Calculations on GaTh5Se4 (space group I4/m, no. 87) with r2SCAN+rVV10 yield a width of the hyperbolic frequency range of 0.00 eV and an average imaginary part of the interband relative permittivity (800–2500 nm) of 31.
With DFT-r2SCAN, we obtain for Sr3Re2O9 (space group R-3m) a width of the hyperbolic frequency range of 0.00 eV and an average imaginary part of the interband relative permittivity (800–2500 nm) of 7.3.
With DFT-r2SCAN, we obtain for Nb8Ge (space group Fmmm, no. 69) a width of the hyperbolic frequency range of 0.00 eV and an average imaginary part of the interband relative permittivity (800–2500 nm) of 81.
With DFT-r2SCAN, we obtain for Ta4VMo5 (space group P4/mmm) a width of the hyperbolic frequency range of 0.00 eV and an average imaginary part of the interband relative permittivity (800–2500 nm) of 31.
Calculations on Ca3Pt4Ge4 (space group Immm, no. 71) with DFT-r2SCAN yield a width of the hyperbolic frequency range of 0.51 eV and an average imaginary part of the interband relative permittivity (800–2500 nm) of 36.
With DFT-r2SCAN, we obtain for Ta4AlSiC2 (space group P-6m2) a width of the hyperbolic frequency range of 0.15 eV and an average imaginary part of the interband relative permittivity (800–2500 nm) of 33.
With DFT-r2SCAN, we obtain for Ta5Pt3 (space group Cmmm, no. 65) a width of the hyperbolic frequency range of 0.00 eV and an average imaginary part of the interband relative permittivity (800–2500 nm) of 65.
Calculations on CaPtCd (space group Pnma, no. 62) with DFT-r2SCAN yield a width of the hyperbolic frequency range of 0.00 eV and an average imaginary part of the interband relative permittivity (800–2500 nm) of 29.